Simulation summary

## a-Si3N4 with 4.3 NH2/nm² and 4.3 NH/nm², reaction Mo(cht)(CO)3 → Mo(cht)(CO)2* + CO (Mo(cht)(CO)3 = tricarbonyl(cycloheptatriene)molybdenum) at a full inhibitor layer of acetylacetone (enol) (bound by Hacac + NH2* → C5H7O2* + NH3; 3.4 per nm²), supercell area 1.16 nm², p_gas = 10 Pa
transition-state theory on r²SCAN+rVV10 results
remark: not checked against measurements; from a constrained structure, not a true saddle; its edge-sharing tetrahedra may be unusually reactive; one patch of a glass that a learned potential made; the slab has a lower form; with estimated vibrations
log10 of the prefactor of the reaction from the adsorbed state in s⁻¹ (250 °C): 12.3
log10 of the rate constant of the reaction from the adsorbed state in s⁻¹ (250 °C): -48.0

## gas-phase reaction Zn(acac)2(OH2) → Zn(acac)2 + H2O, acac: acetylacetonato
PBE0-D3(BJ) results
remark: a ligand is only loosely held
Zn-O distance to the leaving ligand in the reactant: 3.646 Å
total Wiberg-Mayer bond order to the leaving ligand: 0.00
Bader charge on the leaving ligand in the reactant: -0.02 e
electronic dissociation energy to unrelaxed fragments: 32 kJ/mol

## reaction Rh(acac)* + O* → Rh* + CH3C(O)2CHC(CH3)O* on Rh(111), acac: acetylacetonate
harmonic transition-state theory on r²SCAN+rVV10//rev-vdW-DF2 results
remark: the same calculation in rev-vdW-DF2 missed its lab check on barriers; the saddle is only one stage's, and another may be higher; DFT didn't follow the whole path; the slab's lower magnetic state isn't used
log10 of the forward rate constant in s⁻¹ (200 °C, per site at unit coverages): -2.8
log10 of the forward rate constant in s⁻¹ (300 °C, per site at unit coverages): -0.2
log10 of the forward rate constant in s⁻¹ (400 °C, per site at unit coverages): 1.7
log10 of the backward rate constant in s⁻¹ (300 °C, per site at unit coverages): 10.1

## gaseous InI3⁻, doublet, anion of: indium triiodide
ωB97X-D3(BJ) results
zero-point energy: 0.041 eV

## B4 ZnO, Al(Zn)–Na(Zn) pair, charge state 0
r2SCAN results
remark: such values missed their lab check, which had only other elements
initial-state Zn 2p binding-energy shift from the perfect crystal (one atom 2.7 Å from the defect's centre): 0.09 eV
initial-state Zn 2p binding-energy shift from the perfect crystal (one atom 3.6 Å from the defect's centre): -0.18 eV
initial-state Zn 2p binding-energy shift from the perfect crystal (mean over 2 atoms 4.2 Å from the defect's centre): 0.26 eV
initial-state Zn 2p binding-energy shift from the perfect crystal (one atom 4.3 Å from the defect's centre, the lower in value of 2 sorts there): -0.20 eV
initial-state Zn 2p binding-energy shift from the perfect crystal (mean over 2 atoms 4.3 Å from the defect's centre, the higher in value of 2 sorts there): 0.27 eV

## O interstitial in an amorphous In-Ga mixed oxide (In:Ga = 2:1 by moles of metal), E_F − E_CBM = 0, Δμ = 0 with respect to ½O2
r2SCAN results
remark: a learned potential made the glass; not checked against measurements, and a related check on crystals missed
standard deviation over sites of the formation energy (charge 0): 0.18 eV
standard deviation over sites of the formation energy (charge -2): 0.32 eV

## bixbyite Y2O3, Mo(i), each chemical potential set to the energy per atom of the pure element
rev-vdW-DF2 with HSE06 band edges results
remark: a lower state may be missing; not checked against measurements
formation energy with Fermi level in mid gap: 3.81 eV
most stable charge with Fermi level in mid gap: 2 e

## gaseous SeH(OtBu), name: (tert-butoxo)hydridoselenium
PBE0-D3(BJ)//ωB97X-D3(BJ) results
remark: not checked against measurements
vertical ionization energy: 8.72 eV
adiabatic electron affinity: 0.72 eV
anion vertical detachment energy: 2.26 eV

## the reaction SiHCl3* → SiCl3* + H* on Ni(111)
harmonic transition-state theory on RPBE//rev-vdW-DF2 results
remark: the path may rise further; it probably has a faster way to split; only an estimate, as no saddle converged; further bonds break past the saddle
log10 of the backward rate constant in s⁻¹ (300 °C, per site at unit coverages): 4.9
log10 of the reaction probability per collision from the gas (300 °C): -6.2

## zinc-blende SiGe (F-43m, No. 216), N(Si), an ordered alloy, charge 0, spin 1/2, about Td symmetry, nucleus: Ge with 4 Si at 2.40 to 2.41 Å, 8.05 Å from the atom with the most spin, mean of 12 alike
r²SCAN on HSE06 geometries results
remark: rough, as it's sensitive to the k-mesh; the isotropic part lacks core polarization
isotropic ⁷³Ge hyperfine coupling a: -4.54 MHz
axial ⁷³Ge hyperfine coupling b (A∥ = a + 2b): -0.11 MHz

## amorphous InGaZnO4 with 6.9 OH groups/nm², surface Ga atom (bonded to 4 O, and to C of the adsorbate; 0.9 Å below the adsorbate-free surface's top heavy atom) beside intact adsorbed InCp, adsorbed at a surface density of 0.86 × 10¹⁴ per cm²
HSE06 ΔSCF on r²SCAN+rVV10 geometries results
remark: its lab check passed, but had no case like this; one small patch, and a learned potential made the glass; the surface is metastable, as it has a lower form; partly dissociated, with a bond stretched by over 18%
core-level Ga 2p3/2 binding-energy shift (relative to the substrate's own line): 0.08 eV

## gas-phase reaction Pd(C5Me5)2 → Pd(C5Me5) + C5Me5
a collision-limit estimate on r²SCAN-D4//PBE0-D3(BJ) results
remark: not checked against measurements; a ground state's spin is unsure
log10 of an upper bound on the high-pressure rate constant in s⁻¹ (200 °C): -6.5
log10 of an upper bound on the high-pressure rate constant in s⁻¹ (300 °C): -1.5
log10 of an upper bound on the high-pressure rate constant in s⁻¹ (400 °C): 2.0

## amorphous Ta2O5 with 4.7 OH/nm², reaction O-H* + HfCl4 → O-HfCl3* + HCl at a full inhibitor layer of bis(dimethylamino)dimethylsilane (bound by SiMe2(NMe2)2 + H* → SiC4H12N* + C2H7N; 3.1 per nm²), less one molecule per cell,, supercell area 1.27 nm², p_gas = 10 Pa
transition-state theory on r²SCAN+rVV10 results
remark: not checked against measurements; one patch of a glass that a learned potential made; other bonds change too; the slab has a lower form; with estimated vibrations
log10 of the net rate per site in s⁻¹, ignoring competing reactions (150 °C): 3.0
log10 of the net rate per site in s⁻¹, ignoring competing reactions (250 °C): 2.3
log10 of the net rate per site in s⁻¹, ignoring competing reactions (350 °C): 1.8

## amorphous 4:2:3 indium-gallium-zinc oxide, In atom (neighbours O at 2.10, 2.27, 2.35 and 2.48 Å; nearest metal Zn at 3.13 Å; 1.5 Å from the defect) with the most spin in its sphere at an O vacancy (charge +1; the missing O was bonded to 1 In, 1 Ga and 1 Zn; nearest metals In at 1.5 Å, Zn at 2.1 Å, Zn at 2.8 Å, Ga at 3.2 Å and Ga at 3.4 Å)
HSE06 on r²SCAN geometries results
remark: not checked against measurements; a learned potential made the glass; this method's Ga and In couplings were 30 to 70% too small in two measured radicals; the isotropic part lacks core polarization; this form is never the stable one in HSE06
isotropic ¹¹⁵In hyperfine coupling: 6028 MHz
principal ¹¹⁵In hyperfine value (smallest in size): 5954 MHz
principal ¹¹⁵In hyperfine value (middle in size): 5957 MHz
principal ¹¹⁵In hyperfine value (largest in size): 6174 MHz

## gaseous IrMe(CO)4, name: tetracarbonyl(methyl)iridium
ωB97M-V without VV10//ωB97X-D3(BJ) results
dipole moment: 0.53 D

## cubic diamond (C), migration of the hafnium interstitial, path: the lowest for long-range travel, charge 0
HSE06 results
remark: a rival form or path lies close; the same calculation in r2SCAN missed its lab check
lowest principal value of the saddle's elastic dipole less the ground state's orientation average (positive if it expands the crystal): -44.6 eV
middle principal value of the saddle's elastic dipole less the ground state's orientation average (positive if it expands the crystal): 5.2 eV
highest principal value of the saddle's elastic dipole less the ground state's orientation average (positive if it expands the crystal): 52.8 eV

## amorphous In-Zn oxide (In:Zn = 1:3), O atom (of a hydroxyl; neighbours Zn at 1.96 Å (which has 4 O), In at 2.08 Å (5 O); H at 0.976 Å; 0.98 Å from the defect) at interstitial H (charge -1; as a hydroxyl; nearest metals Zn at 2.4 Å, Zn at 2.4 Å, In at 2.5 Å, In at 2.6 Å and Zn at 3.4 Å)
r2SCAN results
remark: such values missed their lab check; a learned potential made the glass; it may ionize in a larger cell; metals trap two of the electrons, and in HSE06 such forms are almost never as stable as charge +1; the sign means little, as η is near 1
quadrupole coupling C_Q of ¹⁷O: 6.78 MHz
field-gradient asymmetry η: 0.82

## diamond cubic Si (Fd-3m, No. 227), V(Si)–F(i) pair, charge 0, spin 1/2, about Cs symmetry, nucleus: Si with 4 Si at 2.36 Å, 5.85 Å from the atom with the most spin, mean of 2 alike
PBEsol on HSE06 geometries results
remark: the isotropic part lacks core polarization
isotropic ²⁹Si hyperfine coupling a: -19.8 MHz
axial ²⁹Si hyperfine coupling b (A∥ = a + 2b): -2.03 MHz

## W (110), bare, MoF6 adsorbed on a full inhibitor layer of trimethoxy(propyl)silane (bound by Si(nPr)(OMe)3 → SiC5H13O2* + CH2O* + ½ H2; 2.0 per nm²), supercell area 1.48 nm², p_gas = 10 Pa
transition-state theory on rev-vdW-DF2//r²SCAN+rVV10 results
remark: not checked against measurements; the adsorbed precursor is ionized, so this holds only at about one per cell; with estimated vibrations
log10 of the equilibrium fractional coverage by the intact molecule, ignoring reactions (400 °C): 0.0

## isolated slab with 4 metal-atom layers built from bulk P21/c HfO2 in the (011) orientation, clean surface
PBEsol on r²SCAN+rVV10 geometries results
remark: not checked against measurements
surface energy (mean of both faces): 1.56 J/m2
energy relative to the bulk monoclinic (P21/c) phase: 909.9 meV per cation
magnitude of the difference between its faces' vacuum levels: 0.00 eV

## electron-impact ion-pair formation from gas-phase GeH2I2 giving GeH2I⁺ and I⁻
CCSD(T)//ωB97X-D3(BJ) results
remark: not checked against measurements
thermochemical threshold energy at 0 K: 7.39 eV

## one Mo atom inserted into a silicon-rich a-SiN:H network containing 13% hydrogen, q = +3, midgap Fermi level, mean over the most stable site in each supercell
HSE06 on r²SCAN geometries results
remark: not checked against measurements; the glass is a bond-switching model; charge or spin leaves the guest in some cells
solution energy (against a free Mo atom): 0.00 eV

## amorphous 1:3:6 indium-gallium-zinc oxide, Zn atom (neighbours O at 1.94, 1.97, 2.00 and 2.37 Å; nearest metal Ga at 2.84 Å; 2.07 Å from the defect) at an O vacancy (charge +1; the missing O was bonded to 1 Ga and 3 Zn; nearest metals Ga at 1.7 Å, Zn at 2.1 Å, Zn at 2.4 Å, Zn at 2.7 Å and Zn at 3.3 Å)
HSE06 on r²SCAN geometries results
remark: a learned potential made the glass; this form is never the stable one in HSE06
net s spin on the atom (in its PAW sphere): 0.007 electrons
net p spin on the atom (in its PAW sphere): 0.006 electrons
net d spin on the atom (in its PAW sphere): 0.011 electrons

## surface reaction CCN(ads) → CN(ads) + C(ads) on Si-terminated MnP-type RhSi(011) (indexed with b < a < c)
optB88-vdW//rev-vdW-DF2 results
remark: not checked against measurements
reaction energy (each species adsorbed separately): 0.61 eV

## gas-phase dissociation c-C4HF7 → c-C4F7 + H, parent molecule: heptafluorocyclobutane
PBE0-D3(BJ)//ωB97X-D3(BJ) results
remark: not checked against measurements
bond dissociation energy at 0 K: 4.00 eV

## bare Cu(111) versus amorphous HfO2 with 6.7 OH per nm², initial uptake of MoO2Cl2 after the inhibitor butylphosphonic acid (100 Pa; a full layer wherever it stays), precursor at 10 Pa
transition-state theory on rev-vdW-DF2//r²SCAN+rVV10 (no better than guessing on published processes) results
remark: this method missed its lab check on sticking probabilities; first steps on ideal surfaces, not a film's selectivity; one patch of a glass that a learned potential made; this approach missed its lab check on selectivity; uptake on Cu(111) is rough; uptake on HfO2 is rough
log10 of the uptake rate on Cu(111) over that on HfO2 (250 °C): -10.3

## amorphous 1:3:2 indium-gallium-zinc oxide, O atom (neighbours Ga at 1.83 Å (which has 4 O), Zn at 1.96 Å (5 O), In at 2.04 Å (4 O); 2.84 Å from the defect) at an O vacancy (charge +1; the missing O was bonded to 2 In, 1 Ga and 1 Zn; nearest metals In at 2.0 Å, In at 2.0 Å, Ga at 2.2 Å, Zn at 2.5 Å and Zn at 3.6 Å)
LAK on r²SCAN geometries results
remark: not checked against measurements; a learned potential made the glass; this form is never the stable one in HSE06
isotropic ¹⁷O hyperfine coupling: -59.3 MHz
principal ¹⁷O hyperfine value (smallest in size): -48.3 MHz
principal ¹⁷O hyperfine value (middle in size): -48.7 MHz
principal ¹⁷O hyperfine value (largest in size): -81.0 MHz

## the gas-phase dissociative ionization e⁻ + InClI → InI⁺ + Cl + 2 e⁻
ωB97M-V//ωB97X-D3(BJ) results
remark: not checked against measurements
thermochemical threshold energy at 0 K: 10.80 eV

## TiN(111), with a full layer of O in the places of the next N, and H on one O in three, N atom (in C7H18NSi, which has no bond to the surface; bonded to H, 2 C and Si; donating an H bond to O) of reacted trimethyl(pyrrolidino)silane (turned into C7H18NSi (with H from the slab, with no bond to the surface)), coverage 1.08 per nm²
r²SCAN on r²SCAN+rVV10 geometries results
remark: an idealized termination; other products may be lower
Bader charge of N (ground state): -1.42 e

## H3PO4-assisted hydrolysis of the Si–O bond in the silicon oxynitride cluster model Si(NH2)2(OH)-OSiH3 in aqueous solution, 1 M etchant, 3 more waters treated explicitly, associative channel
LC-ωPBE-D3(BJ)/SMD//B3LYP-D4 results
remark: this method missed its lab check; in ωB97M-V/SMD it lies below a neighboring minimum, so is no barrier from that side
Gibbs energy of the fourth transition state relative to the separated reactants (H transfer, 25 °C): -63.5 kJ/mol
Gibbs energy of the seventh transition state relative to the separated reactants (H transfer, 25 °C): -39.0 kJ/mol
Gibbs energy of the eighth transition state relative to the separated reactants (H transfer, 25 °C): -32.6 kJ/mol

## crystalline MgCl2 (R-3m), etch reaction MgCl2(s) + 2 Hacac(g) → Mg(acac)2(g) + 2 HCl(g)
RPBE//r²SCAN+rVV10 results
remark: only r2SCAN+rVV10 has a lab check's verdict
overall reaction energy per atom removed: 0.66 eV

## thermally driven ALD of Ir on Ir(111) with iridium 2,4-pentanedionate, Ir(C5H7O2)3, followed by O3, doses: 10 Pa for 2 s then 100 Pa for 10 s, with 5 s purges, acac: acetylacetonate
a mean-field microkinetic model on rev-vdW-DF2 (worse than guessing on published processes) results
remark: this model missed its lab check; the model has no sink for the precursor's carbon, so any that stays limits growth; saturation is unsure, as dense layers rebuild the surface; self-limited growth
net Ir growth per cycle (200 °C): 0.95 atoms/nm²
net Ir growth per cycle (300 °C): 0.73 atoms/nm²